{"compound": "O-vacancy defect near the interface between SiO2 and GaN(1-100)", "system": "layer: amorphous SiO2, distance from interface 1: 5.4 Å, bonded atoms: 2 Si", "method": "TASK", "remark": "one site in one model; one charge is only metastable; the same calculation in HSE06 missed its lab check", "transition level above valence band of GaN (+1/0) [eV]": -0.20}